DFT results

* trigonal Al4Se3S [P3m1], -0.8% biaxial strain in the (0001) plane: HSE06@PBE calculated minimum direct band gap 3.135 eV